Computed values

- amorphous GaZnO_x (Ga/Zn = 2/1), Ga atom (neighbours O at 1.87, 1.92, 1.96 and 2.08 Å; H at 1.61 Å; nearest metal Zn at 2.86 Å; 1.61 Å from the defect) at an O vacancy with one H 2.5 Å away (charge -1; as H on metal; the missing O was bonded to 2 Ga and 2 Zn; the metals nearest to the vacant site are Zn at 1.6 Å, Ga at 2.1 Å, Ga at 2.2 Å, Zn at 2.4 Å and Ga at 3.6 Å): HSE06 ΔSCF on r2SCAN geometries (remark: not checked against measurements; a learned potential made the glass; metals trap two of the electrons; without the cell's charged background, about 0.2 eV higher per unit of positive charge) XPS chemical shift ΔEb of the Ga 2p level relative to its mean in the defect-free film -0.75 eV
- amorphous InGaO_x (In/Ga = 3/1), nearest metal to an H on metal at an O vacancy holding one H (charge -1; with two electrons trapped on metals): HSE06 ΔSCF on r2SCAN geometries (remark: not checked against measurements; a learned potential made the glass; without the cell's charged background, about 0.2 eV higher per unit of positive charge; most sites may ionize in a larger cell; some sites aren't minima in HSE06; some sites include a lasting rearrangement of the glass; most sites are probably less stable than at charge +1) Ga 2p XPS binding-energy shift from the element's average in the defect-free film (mean over 7 Ga-occupied sites) -0.05 eV, Ga 2p CLS (min. of 7 Ga sites, site BE minus average Ga BE in the defect-free film) -0.25 eV, Ga 2p core-level shift (CLS) from the mean Ga 2p BE of the defect-free film, maximum across the 7 sites that are Ga 0.16 eV
- amorphous GaZnO_x (Ga/Zn = 5/1), Ga atom (neighbours O at 1.83, 1.83, 1.84 and 1.85 Å; nearest metal Ga at 2.79 Å; 3.03 Å from the defect) at interstitial H (charge +1; as a hydroxyl; nearest metals Ga at 2.4 Å, Ga at 2.5 Å, Ga at 2.9 Å, Ga at 3.0 Å and Ga at 3.0 Å): HSE06 ΔSCF on r2SCAN geometries (remark: not checked against measurements; a learned potential made the glass; without the cell's charged background, about 0.2 eV higher per unit of positive charge) XPS chemical shift ΔEb of the Ga 2p level relative to its mean in the defect-free film 0.19 eV
- AlN, Ga_Al–Y_Al, charge 0, atom: Ga with 4 N at 1.93 to 1.95 Å, part of the defect: PBEsol ΔSCF on r2SCAN geometries (remark: such values missed their lab check, which had only other elements) Ga 2p core-level binding energy shift relative to substitutional Ga on the Al site in charge state 0 -0.01 eV
- a-Al₂O₃/a-In₃GaZn₂O₈ stack, Ga atom (bonded to 3 O at 1.78 to 1.81 Å and 1 F at 1.90 Å; bonded to the added F; 0.9 Å into the amorphous In3GaZn2O8 from the interface) at an O vacancy with added F (charge +1; 1.2 Å into the amorphous In3GaZn2O8 from the interface) in a stack: r2SCAN ΔSCF on HSE06 geometries (remark: atoms' shifts narrowly missed their lab check; one small model of the interface) ΔEB(Ga 2p) referenced to the average line position inside the a-In₃GaZn₂O₈ layer without the defect 0.37 eV
- amorphous mixed oxide of indium, gallium and zinc in the atomic proportions 1:1:4, Ga atom (neighbours O at 1.83, 1.85 and 1.87 Å; H at 1.61 Å; nearest metal Zn at 2.97 Å; 1.61 Å from the defect) at an O vacancy holding one H (charge -1; as H on metal; the missing O was bonded to 1 In, 1 Ga and 2 Zn; nearest metals Ga at 1.9 Å, Zn at 2.1 Å, In at 2.4 Å, Zn at 2.6 Å and In at 3.3 Å): HSE06 ΔSCF on r2SCAN geometries (remark: not checked against measurements; a learned potential made the glass; it may ionize in a larger cell; metals trap two of the electrons, and in HSE06 such forms are almost never as stable as charge +1; without the cell's charged background, about 0.2 eV higher per unit of positive charge) XPS chemical shift ΔEb of the Ga 2p level relative to its mean in the defect-free film 0.20 eV
- coherently strained Al₀.₂₅Ga₀.₇₅N on GaN(0001), Ga atom (bonded to 1 H at 1.68 Å and 3 N at 1.91 to 1.93 Å; bonded to the added H; 0.9 Å into the GaN from the interface at the Ga face (0001) of GaN) at an N vacancy with added H (charge 0; 0.9 Å into the GaN from the interface at the Ga face (0001) of GaN) in a stack: HSE06 ΔSCF (remark: atoms' shifts narrowly missed their lab check; one small model of the interface; the alloy is an ordered stand-in) Ga 2p core-level shift relative to the mean binding energy inside defect-free GaN 0.42 eV
- amorphous InGaO_x (In/Ga = 1/5), Ga atom (neighbours O at 1.83, 1.90, 2.12 and 2.23 Å; H at 1.58 Å; nearest metal Ga at 2.86 Å; 1.58 Å from the defect) at an O vacancy holding one H (charge +1; as H on metal; the missing O was bonded to 3 Ga; nearest metals Ga at 2.0 Å, Ga at 2.1 Å, Ga at 2.2 Å, In at 3.5 Å and In at 3.7 Å): LAK ΔSCF on r2SCAN geometries (remark: not checked against measurements; a learned potential made the glass; without the cell's charged background, about 0.2 eV higher per unit of positive charge) XPS chemical shift ΔEb of the Ga 2p level relative to its mean in the defect-free film 0.17 eV
- GaAs, As_Ga–B_Ga, charge +2, atom: Ga with 4 As at 2.43 to 2.50 Å, 3.9 Å from the defect: PBEsol ΔSCF on r2SCAN geometries (remark: such values missed their lab check, which had only other elements; one k-point can split like atoms by about 0.3 eV) Ga 2p binding energy shift with respect to the pristine bulk 0.48 eV
- a-InGaZnO₄ (cooling rate 3 K/ps), metal atom (of those within 4 Å) whose 1s level changes most at interstitial H (charge +1): r2SCAN ΔSCF (remark: not checked against measurements; a learned potential made the glass; without the cell's charged background, about 0.2 eV higher per unit of positive charge; some sites include a lasting rearrangement of the glass) Ga 2p XPS binding-energy shift from the element's average in the defect-free film (mean over 8 Ga-occupied sites) 0.02 eV, Ga 2p CLS (min. of 8 Ga sites, site BE minus average Ga BE in the defect-free film) -0.57 eV, Ga 2p core-level shift (CLS) from the mean Ga 2p BE of the defect-free film, maximum across the 8 sites that are Ga 0.49 eV, In 3d XPS binding-energy shift from the element's average in the defect-free film (mean over 18 In-occupied sites) 0.20 eV, In 3d CLS (min. of 18 In sites, site BE minus average In BE in the defect-free film) -0.16 eV, In 3d core-level shift (CLS) from the mean In 3d BE of the defect-free film, maximum across the 18 sites that are In 0.62 eV
- amorphous In-Ga oxide (In:Ga = 2:1), Ga atom (neighbours O at 1.87, 1.88 and 1.91 Å; H at 1.55 Å; nearest metal Ga at 3.17 Å; 1.56 Å from the defect) at an O vacancy holding one H (charge +1; as H on metal; the missing O was bonded to 2 In and 2 Ga; nearest metals Ga at 1.8 Å, Ga at 2.6 Å, In at 2.7 Å, Ga at 3.5 Å and Ga at 3.5 Å): LAK ΔSCF on r2SCAN geometries (remark: not checked against measurements; a learned potential made the glass; includes a lasting rearrangement of the glass; without the cell's charged background, about 0.2 eV higher per unit of positive charge) XPS chemical shift ΔEb of the Ga 2p level relative to its mean in the defect-free film 0.24 eV
- amorphous GaZnO_x (Ga/Zn = 1/5), Ga atom (neighbours O at 1.84, 1.84 and 1.85 Å; H at 1.67 Å; nearest metal Zn at 3.04 Å; 1.67 Å from the defect) at an O vacancy holding one H (charge +1; as H on metal; the missing O was bonded to 1 Ga and 2 Zn; nearest metals Ga at 1.7 Å, Zn at 1.9 Å, Zn at 2.1 Å, Ga at 3.2 Å and Zn at 3.2 Å): HSE06 ΔSCF on r2SCAN geometries (remark: not checked against measurements; a learned potential made the glass; without the cell's charged background, about 0.2 eV higher per unit of positive charge) XPS chemical shift ΔEb of the Ga 2p level relative to its mean in the defect-free film 0.51 eV